First-principles data

formula; symmetry; system; method; remark; result
WFe₃Si₂; P4/mmm; uniaxial [100] strain of -0.75%; r²SCAN; -; "density of states within about 0.2 eV of the Fermi level 0.422 states/eV per atom; energy relative to the unstrained cell 0.938 meV/atom; uniaxial stress, positive in tension -3.546 GPa"
TiIrAl₄; Cmmm; -; HSE; -; density of states within about 0.2 eV of the Fermi level 0.242 states/eV per atom
Pb₂SiGe₃; Cm; pressure: 2 GPa; HSE; -; density of states within about 0.2 eV of the Fermi level 0.026 states/eV per atom
Y2Pt2Sn; Immm; -; HSE12s; -; density of states within about 0.2 eV of the Fermi level 0.460 states/eV per atom
Cu₅In; P-6m2; -; GGA-PBEsol; -; "density of states within about 0.2 eV of the Fermi level 0.274 states/eV per atom; Drude plasma energy (mean over directions) 7.172 eV; Drude plasma energy (in the basal plane) 7.025 eV; Drude plasma energy (along c) 7.457 eV; resistivity times mean free path, ρλ (mean over directions) 9.583 10⁻¹⁶ Ω m²; resistivity times mean free path, ρλ (in the basal plane) 9.479 10⁻¹⁶ Ω m²"
SrGa3Si; I4mm; on the lattice of SrAl3Si; BLYP; doubtful; density of states within about 0.2 eV of the Fermi level 0.320 states/eV per atom
MnNi₇; Fm-3m; -; r²SCAN; -; "density of states within about 0.2 eV of the Fermi level 0.899 states/eV per atom; spin polarisation near the Fermi level -69.55 %; largest spin moment on one atom 3.586 μB"
Ti2Cr; Cmcm; -; AM05; -; density of states within about 0.2 eV of the Fermi level 1.412 states/eV per atom
SrCu; R-3m; -; PBEsol+D3(BJ); -; "density of states within about 0.2 eV of the Fermi level 0.565 states/eV per atom; mean Fermi velocity 4.581 10⁵ m/s"
TiHfSSe₃; P3m1; pressure: 1 GPa; LDA; -; density of states within about 0.2 eV of the Fermi level 0.187 states/eV per atom
Nb₂InC; R-3m; -; TM; -; "density of states within about 0.2 eV of the Fermi level 0.472 states/eV per atom; mean Fermi velocity 4.485 10⁵ m/s"
ZrN; P-62m; (0001) plane strained biaxially by +2.4%, remaining dimensions unchanged; r²SCAN-L; -; "density of states within about 0.2 eV of the Fermi level 0.718 states/eV per atom; energy relative to the unstrained cell 21.79 meV/atom; mean in-plane stress, positive in tension 10.97 GPa"